DFT results

r2SCAN ΔSCF gives a Ga atom (neighbours O at 1.83, 1.84, 1.85 and 1.88 Å; nearest metal Zn at 3.09 Å; 2.07 Å from the defect) at an O vacancy (charge +2; the missing O was bonded to 3 Ga; nearest metals Ga at 2.1 Å, Ga at 2.1 Å, Ga at 2.6 Å, Ga at 2.8 Å and Zn at 2.9 Å) in non-crystalline Ga-Zn oxide of metal composition Ga:Zn = 2:1 (remark: not checked against measurements; a learned potential made the glass; without the cell's charged background, about 0.2 eV higher per unit of positive charge) a Ga 2p BE shift vs. mean Ga BE of the defect-free film of 0.57 eV.

r2SCAN ΔSCF predicts that a metal with a share of the trapped electrons at an O vacancy (charge 0) in amorphous InGaZnO_x (In/Ga/Zn molar ratio 2/1/2) (remark: not checked against measurements; a learned potential made the glass; some sites may ionize in a larger cell; some sites include a lasting rearrangement of the glass) has an avg. ΔBE(Ga 2p) (16 Ga sites, vs. mean Ga BE of the defect-free film) of -0.31 eV, a lowest Ga 2p chemical shift from the mean gallium binding energy in the defect-free film (16 sites where the atom is gallium) of -0.92 eV, a Ga 2p BE shift vs. the defect-free film's Ga mean (highest of 16 sites occupied by Ga) of 0.14 eV, a Ga 2p binding energy shift scatter (1σ, 16 sites where the selected atom is Ga) of 0.28 eV and a mean Ga 2p core-level binding-energy shift over the 13 sites bonded to 3 O (relative to the Ga mean in the defect-free film) of -0.34 eV.

r2SCAN ΔSCF gives the metal atom (of those within 4 Å) whose 1s level changes most at interstitial H (charge +1) in amorphous Ga-Zn oxide (Ga:Zn = 1:5) (remark: not checked against measurements; a learned potential made the glass; without the cell's charged background, about 0.2 eV higher per unit of positive charge; some sites include a lasting rearrangement of the glass) an avg. ΔBE(Ga 2p) (6 Ga sites, vs. mean Ga BE of the defect-free film) of 0.32 eV, a lowest Ga 2p chemical shift from the mean gallium binding energy in the defect-free film (6 sites where the atom is gallium) of -0.18 eV, a Ga 2p BE shift vs. the defect-free film's Ga mean (highest of 6 sites occupied by Ga) of 0.66 eV, an avg. ΔBE(Zn 2p) (22 Zn sites, vs. mean Zn BE of the defect-free film) of 0.19 eV, a lowest Zn 2p chemical shift from the mean zinc binding energy in the defect-free film (22 sites where the atom is zinc) of -0.48 eV and a Zn 2p BE shift vs. the defect-free film's Zn mean (highest of 22 sites occupied by Zn) of 0.86 eV.

LAK ΔSCF on r2SCAN geometries predicts that a Ga atom (neighbours O at 1.83, 1.87, 1.89 and 1.93 Å; nearest metal Zn at 2.76 Å) in non-crystalline Ga-Zn oxide of metal composition Ga:Zn = 1:2 (sample 7, generated by quenching, no defect introduced) (remark: not checked against measurements; a learned potential made the glass) has a Ga 2p BE shift vs. mean Ga BE of the defect-free film of 0.42 eV.

HSE06 ΔSCF gives a Ga atom (bonded to 4 O at 1.79 to 1.94 Å; 2.4 Å from the defect's centre; 1.1 Å into the amorphous In3GaZn2O8 from the interface) at an O vacancy (charge +2; 0.5 Å into the amorphous In3GaZn2O8 from the interface) in a stack of amorphous HfO2 film on amorphous In3GaZn2O8 (remark: atoms' shifts narrowly missed their lab check; one small model of the interface; includes a wider rearrangement of the stack) a gallium 2p binding energy minus its average over the interior of the amorphous In3GaZn2O8 lacking the defect of 0.51 eV.

r2SCAN ΔSCF gives a Ga atom (neighbours O at 1.83, 1.83, 1.87 and 1.90 Å; nearest metal Ga at 2.89 Å; 3.46 Å from the defect) at interstitial H (charge +1; as a hydroxyl; nearest metals Ga at 2.3 Å, Ga at 2.4 Å, Ga at 2.6 Å, Zn at 2.6 Å and Ga at 3.1 Å) in non-crystalline Ga-Zn oxide of metal composition Ga:Zn = 5:1 (remark: not checked against measurements; a learned potential made the glass; without the cell's charged background, about 0.2 eV higher per unit of positive charge) a Ga 2p BE shift vs. mean Ga BE of the defect-free film of 0.63 eV.

LAK ΔSCF on r2SCAN geometries gives a Ga atom (with a share of the trapped electrons; neighbours O at 1.82, 1.88 and 1.94 Å; nearest metal Zn at 2.45 Å; 1.28 Å from the defect) at an O vacancy (charge 0; the missing O was bonded to 1 In, 1 Ga and 2 Zn; nearest metals Ga at 1.3 Å, Zn at 1.8 Å, Zn at 1.9 Å, In at 2.4 Å and In at 3.3 Å) in amorphous InGaZnO_x (In/Ga/Zn molar ratio 2/3/1) (remark: not checked against measurements; a learned potential made the glass) a Ga 2p BE shift vs. mean Ga BE of the defect-free film of -0.29 eV.

r2SCAN ΔSCF gives a Ga atom (neighbours O at 1.85, 1.92, 1.92 and 2.04 Å; H at 1.71 Å; nearest metal Ga at 2.91 Å; 1.71 Å from the defect) at interstitial H (charge -1; as H on metal; nearest metals Ga at 1.7 Å, In at 1.8 Å, Ga at 2.3 Å, In at 2.8 Å and Ga at 3.6 Å) in non-crystalline In-Ga oxide of metal composition In:Ga = 1:5 (remark: not checked against measurements; a learned potential made the glass; usually not the lowest form at this charge; without the cell's charged background, about 0.2 eV higher per unit of positive charge) a Ga 2p BE shift vs. mean Ga BE of the defect-free film of 0.24 eV.